Calculated properties

RPBE + harmonic transition-state theory on rescaled rev-vdW-DF2 geometries and vibrations gives outward O diffusion at Ti₅Si₃(0001) (Si/Ti termination) (2.1 O atoms/nm², from the lowest-energy site at a depth of 2.15–4.3 Å to the lowest-energy site within 2.15 Å below the surface) (remark: not checked against measurements) a log₁₀(k/s⁻¹) at 200 °C of -13.4, a log₁₀(k/s⁻¹) at 300 °C of -8.8 and a log₁₀(k/s⁻¹) at 400 °C of -5.6. RPBE + harmonic transition-state theory on rescaled rev-vdW-DF2 geometries and vibrations predicts that outward diffusion of C at the Si/Ti-terminated C54-TiSi₂(131) surface (axes a < b < c, 1.4 C atoms/nm², from its most stable site 2.15 to 4.3 Å deep to that up to 2.15 Å deep) (remark: not checked against measurements) has a log₁₀(k/s⁻¹) at 200 °C of 7.1, a log₁₀(k/s⁻¹) at 300 °C of 8.1 and a log₁₀(k/s⁻¹) at 400 °C of 8.9.